Computed values

With r2SCAN+rVV10, we obtain for glassy Si$_{30}$C$_{70}$ (2.770 g/cc) (remark: a learned potential made the glass) a Cahill–Pohl κ$_{min}$ at 300 K of 1.7 W/m·K, a Cahill-Pohl minimum thermal conductivity at high temperature of 2.8 W/m·K, a P-wave velocity V$_P$ of 10.7 km s⁻¹ and a shear sound velocity of 6.26 km s⁻¹.

Calculations on glassy Si$_{13}$C$_{87}$ (2.571 g/cc) with r2SCAN+rVV10 (remark: a learned potential made the glass) yield an E-modulus of 325.212 GPa, a mean number of nearest neighbours of 3.433, an average nearest-neighbor bond length of 1.601 angstrom, a formation energy E$_f$ of 0.549 eV/atom and a pressure (−Tr(σ)/3) of 0.905 GPa.